First-principles data

formula & space group & system & theory & remark & result \\
\hline
HfO2 & Pca21 & interstitial O next to interstitial O, charge -1, spin 1/2, about C1 symmetry & DFT-HSE06 & this charge is never the stable one; the electron may be partly the host's own & total spin population on the Hf atoms -0.01 electrons; total spin population on the O atoms 1.01 electrons \\
ordered Hf0.5Zr0.5O2 & Pc, monoclinic & Sr-N pair (Sr(Hf)–N(O)), ferroelectric orthorhombic phase with alternating (001) planes of Hf and Zr, q = +2, S = 1/2, at the O site neighboring 2 Hf and 1 Zr at 2.11 Å on average, near-C1 symmetry & PBEsol on HSE06 geometries & - & total spin population on the Hf atoms 0.01 electrons; total spin population on the N atoms 0.50 electrons; total spin population on the O atoms 0.45 electrons; total spin population on the Sr atoms 0.01 electrons; total spin population on the Zr atoms 0.04 electrons \\